Calculated properties

DFT (PBE) predicts that a neutral In antisite on the Al site (In_Al) (site 5 of 5) in In2GaAl5N8 [P3m1, #156] (48-atom cell, from the pure elements) has a ΔE_f of 3.04 eV.